At the DFT-LDA level, LaAsO3 (space group R3m) shows a bulk modulus of 48 GPa.
At the r2SCAN meta-GGA level, Au2CuAl3 (space group P-3m1) shows a formation energy of -0.23 eV per atom.
According to PET-OMat-S (machine-learned potential), NbV3Se10 (space group P1) has a volume of 22.3 Å³ per atom.
At the r2SCAN meta-GGA level, RuCd2 (space group P4/mmm) (cell parameters taken from RuIn2) shows a Drude plasma energy (mean over directions) of 4.854 eV, a Drude plasma energy (in the basal plane) of 4.825 eV, a Drude plasma energy (along c) of 4.910 eV, a resistivity times mean free path, ρλ (mean over directions) of 10.92 10⁻¹⁶ Ω m², a resistivity times mean free path, ρλ (in the basal plane) of 11.13 10⁻¹⁶ Ω m² and a resistivity times mean free path, ρλ (along c) of 10.52 10⁻¹⁶ Ω m².
At the rSCAN level, Sr2Ag2SeTeF2 (space group P4mm) shows a theoretical smallest direct gap of 1.442 eV.
According to r2SCAN meta-GGA, Ta4CuGa (space group I422) has a lattice constant a of 6.252 Å, a lattice constant c of 5.014 Å, a density of 14.52 g/cm³ and a mean distance to the nearest neighbour of 2.618 Å.
According to r2SCAN meta-GGA, Fe5Co (space group Cmmm) (cell parameters taken from Fe5Ir) has a density of states within about 0.2 eV of the Fermi level of 0.655 states/eV per atom, a spin polarisation near the Fermi level of -58.13 % and a largest spin moment on one atom of 2.911 μB.
At the r2SCAN meta-GGA level, Al5PSb4 (space group I-4) (under biaxial strain of +2.4% in the (001) plane) shows a lattice constant a of 9.763 Å, a lattice constant c of 5.895 Å, a density of 3.859 g/cm³, a mean distance to the nearest neighbour of 2.553 Å, a shortest distance from Al to its first shell of neighbours of 2.426 Å and a longest distance from Al to its first shell of neighbours of 2.703 Å.
According to r2SCAN meta-GGA, In2AlGaP3As (space group Cm) (+1% biaxial strain in the (010) plane) (remark: doubtful) has a static dielectric constant of 12.2.
At the r2SCAN meta-GGA level, Ta2WTi (space group Fm-3m) (cell parameters taken from Ta2WRu) shows a resistivity at 300 K of 17.9 μΩ cm.
According to HSE06 hybrid DFT, TaPd6In (space group P4/mmm) (remark: doubtful: it includes the strain energy of another functional's geometry) has a formation energy of -0.69 eV per atom.
At the PBEsol+SOC level, ReRuRhGe (space group F-43m) shows a theoretical band gap of 0.00 eV.